Calculated properties

| Crystal | Space group | Theory | Valence spin splitting [meV] | Valence spin splitting coefficient α [eV Å] | Conduction spin splitting [meV] | Conduction spin splitting coefficient α [eV Å] |
|---|---|---|---|---|---|---|
| C9H5N | P-1 | r2SCAN + spin-orbit coupling | 0.00 | 0.00 | 0.00 | 0.00 |